{"compound": "low quartz (SiO₂)", "system": "fluorine–germanium defect pair (F_O–Ge_Si), charge state 0, C1 symmetry", "method": "PBEsol at r2SCAN's lattice", "F-Si bond distance at the defect site [Å]": 1.582}